DFT results

## monoclinic As2SSb4Te3 (space group Cm, no. 8)
rev-vdW-DF2 results
atomic volume: 29 Å^3/atom

## monoclinic C5Hf2Ta4 (space group C2/m, no. 12), substitutional Si on the C site (next to 6 Hf), 1 out of 15
r²SCAN+rVV10 results
near-Fermi-level density of states (DOS, window half-width ≈ 0.4 eV): 0.312 states/eV per atom

## CuAlTe2 (space group I-42d), Fe substituting for Cu, 1 in 8
r²SCAN results
substitution energy E_sub: 0.9 eV

## BaCu2Si (space group R-3m), Li substituting for Cu, 1 in 16
HSE results
near-Fermi-level density of states (DOS, window half-width ≈ 0.4 eV): 0.312 states/eV per atom

## BiInTe3 (space group P-1), neutral Bi vacancy, 30-atom cell
r²SCAN+D3(BJ) results
theoretical largest energy gap near the Fermi level: 0.771 eV
theoretical gap between the highest occupied and lowest unoccupied levels: 0.000 eV

## monoclinic ordered Ta2Te2.5Se0.5 (space group Pm, no. 6)
GGA-PBEsol results
density: 10.48 g/cm³
⟨dNN⟩: 2.703 Å
unit cell dimension a: 6.877 Å
unit-cell parameter b: 3.537 Å
unit-cell edge length c: 9.679 Å
β angle of the conventional unit cell: 104.2 deg

## GaNbO4 (space group P2/c)
HISS+SOC results
theoretical band gap: 5.6 eV

## monoclinic AlPt5 (space group C2/m, no. 12)
r²SCAN+SOC results
near-Fermi-level density of states (DOS, window half-width ≈ 0.2 eV): 0.718 states/eV per atom

## MgAlSbTe (space group Cm)
PBEsol+D3(BJ) results
theoretical band gap: 1.3 eV

## orthorhombic BaSn2Zn (space group Cmcm, no. 63), (001) facet, 4.7 Å thick film
r²SCAN+SOC results
remark: doubtful: it includes the strain energy of another functional's geometry
surface energy σ: 0.6 J/m²

## orthorhombic Al3Ni (space group Pmmm, no. 47)
LAK results
near-Fermi-level density of states (DOS, window half-width ≈ 0.4 eV): 0.361 states/eV per atom

## orthorhombic Cr3Ir (space group Immm, no. 71)
r²SCAN results
near-Fermi-level density of states (DOS, window half-width ≈ 0.4 eV): 1.046 states/eV per atom